When a surface Ti atom (bonded to 7 Si, and to C of the adsorbate; 0.1 Å above the adsorbate-free surface's top heavy atom) beside intact adsorbed AlMe3 on bare C54-TiSi2(001) (coverage 0.64 per nm²) is calculated with r2SCAN ΔSCF on r2SCAN+rVV10 geometries (remark: its lab check passed, but had no case like this; the thin slab distorts; the surface is metastable, as it has a lower form; a bond of the surface opens), the Ti 2p3/2 chemical shift referenced to the substrate's own Ti 2p3/2 line is 0.74 eV, the initial-state part of BE(Ti 2p3/2) − BE(substrate Ti 2p3/2) is 1.11 eV and the screening component of the substrate-referenced titanium 2p3/2 binding-energy shift is -0.37 eV. We ran RPBE ΔSCF on r2SCAN+rVV10 geometries on a surface Ti atom (bonded to 5 N, and to C of the adsorbate; level with the adsorbate-free surface's top heavy atom) beside intact adsorbed 1,3-dimethylimidazol-2-ylidene on bare TiN(100) (coverage 0.86 per nm²) (remark: its lab check passed, but had no case like this; the hole is probably overscreened in this small cell) and found that its Ti 2p3/2 chemical shift referenced to the substrate's own Ti 2p3/2 line is 0.13 eV.